Calculated properties

- MgS/Zn0.125Mg0.875S on GaAs(110): HSE06 + spin-orbit coupling conduction band offset (second layer relative to the first layer) -0.128 eV, valence band offset (first layer relative to the second layer) -0.179 eV, calculated energy gap of the first layer 4.532 eV, calculated energy gap of the second layer 4.225 eV
- Si0.28125Ge0.71875/Si0.6875Ge0.3125 interface (substrate: Si0.5Ge0.5(001)): HSE06 + spin-orbit coupling conduction band offset (second layer relative to the first layer) -0.319 eV, valence band offset (first layer relative to the second layer) 0.341 eV, calculated energy gap of the first layer 0.870 eV, calculated energy gap of the second layer 0.893 eV
- Zn0.1875Cd0.8125Se/ZnTe interface (substrate: ZnTe(001)): HSE06 + spin-orbit coupling conduction band offset (second layer relative to the first layer) 1.301 eV, valence band offset (first layer relative to the second layer) -0.768 eV, calculated energy gap of the first layer 1.456 eV, calculated energy gap of the second layer 1.989 eV
- Si0.84375Ge0.09375Sn0.0625/Si interface (substrate: Si0.75Ge0.25(110)): HSE06 + spin-orbit coupling conduction band offset (second layer relative to the first layer) -0.052 eV, valence band offset (first layer relative to the second layer) 0.228 eV, calculated energy gap of the first layer 0.876 eV, calculated energy gap of the second layer 1.052 eV
- Al0.9375Ga0.0625As/GaP0.5625Sb0.4375 on GaAs(001): HSE06 + spin-orbit coupling conduction band offset (second layer relative to the first layer) 0.249 eV, valence band offset (first layer relative to the second layer) -0.874 eV, calculated energy gap of the first layer 1.968 eV, calculated energy gap of the second layer 1.343 eV
- Si0.0625Ge0.9375/Si0.59375Ge0.40625 interface (substrate: Si0.125Ge0.875(001)): HSE06 + spin-orbit coupling conduction band offset (second layer relative to the first layer) -0.419 eV, valence band offset (first layer relative to the second layer) 0.332 eV, calculated energy gap of the first layer 0.783 eV, calculated energy gap of the second layer 0.695 eV
- β-Al0.5In0.5GaO3/β-In0.5Ga1.5O3 interface (substrate: β-In0.5Ga1.5O3(001)): a dielectric-dependent hybrid + spin-orbit coupling conduction band offset (second layer relative to the first layer) -0.273 eV, calculated energy gap of the first layer 4.549 eV, calculated energy gap of the second layer 4.404 eV
- In0.375Al0.625As/In0.8125Al0.1875As interface (substrate: InP(001)): HSE06 + spin-orbit coupling conduction band offset (second layer relative to the first layer) -0.598 eV, valence band offset (first layer relative to the second layer) -0.262 eV, calculated energy gap of the first layer 1.611 eV, calculated energy gap of the second layer 0.751 eV
- GaP/GaAs0.4375P0.5625 interface (substrate: GaP(001)): HSE06 + spin-orbit coupling conduction band offset (second layer relative to the first layer) -0.010 eV, valence band offset (first layer relative to the second layer) -0.356 eV, calculated energy gap of the first layer 2.218 eV, calculated energy gap of the second layer 1.851 eV
- Al0.25Ga0.75P/GaP interface (substrate: GaAs0.125P0.875(001)): HSE06 + spin-orbit coupling conduction band offset (second layer relative to the first layer) 0.106 eV, valence band offset (first layer relative to the second layer) -0.157 eV, calculated energy gap of the first layer 2.203 eV, calculated energy gap of the second layer 2.152 eV
- InAs0.625Sb0.375/GaSb interface (substrate: GaSb(110)): HSE06 + spin-orbit coupling conduction band offset (second layer relative to the first layer) 0.683 eV, valence band offset (first layer relative to the second layer) -0.166 eV, calculated energy gap of the first layer 0.076 eV, calculated energy gap of the second layer 0.593 eV
- In0.9375Al0.0625As/In0.125Al0.875Sb interface (substrate: InAs(001)): HSE06 + spin-orbit coupling conduction band offset (second layer relative to the first layer) 1.279 eV, valence band offset (first layer relative to the second layer) -0.358 eV, calculated energy gap of the first layer 0.394 eV, calculated energy gap of the second layer 1.315 eV